Simulation summary

HgIBr (mercury(II) bromide iodide) [#198] by r2SCAN+D4 -> volume per atom 39.4 Å3/atom
As4CeMg4 [#12] by PBE -> volume per atom 25.1 Å3/atom
CuRb2Sb4Zn3 [#132] by r2SCAN+rVV10 -> magnetization M 0.00 Bohr magnetons per atom
AcRb2Se2 [#166] by r2SCAN+rVV10 -> volume per atom 44.9 Å3/atom
TlCrSnS4 [Pm] by r2SCAN+rVV10 -> ρ 4.93 g cm⁻³, energy above the convex hull of competing phases -11 meV atom⁻¹, E_coh per atom 3.86 eV atom⁻¹
gamma-lithium nitride by r²SCAN -> ρ 1.89 g cm⁻³, energy above the convex hull of competing phases 146 meV atom⁻¹, E_coh per atom 2.68 eV atom⁻¹ [experiment: Li3N (P6/mmm): density 1.3 g/cm³]
SrAgP [P-62m] by r²SCAN -> calculated band gap 0.00 eV
LiGaBr4 (lithium tetrabromogallate) [#14] by HSE06+D3 -> calculated smallest direct band-gap energy E_g,dir 4.73 eV, ρ 4.04 g cm⁻³, energy above the convex hull of competing phases -29 meV atom⁻¹
Cl4Cu2Zn [#82] by r2SCAN+rVV10 -> formation energy -0.94 eV atom⁻¹
NaBa3Rh [P63/mmc] by r2SCAN+rVV10 -> magnetization M 0.00 Bohr magnetons per atom
La(CO3)F [P-62m] by r²SCAN -> formation energy -2.93 eV atom⁻¹
CoO(OH) [Pmn21], no spin by r2SCAN+U -> formation energy -1.17 eV atom⁻¹
Cs3F5Fe [#123] by r2SCAN+U -> magnetization M 0.00 Bohr magnetons per atom
Sc3Hf3NiGa2 [P-62m] by PBE -> modulus of elasticity in shear 47 GPa, E-modulus 120 GPa
PdSeCl [C2/m] by HSE06 -> calculated band gap 1.65 eV
RuPdGa2 [Fm-3m] by r²SCAN -> magnetization M 0.00 Bohr magnetons per atom